Compound; Symmetry; System; Method; Ionization potential [eV]
Pb5STe4; C2/m; (010) facet, 4.5 Å thick film; rev-vdW-DF2; 4.54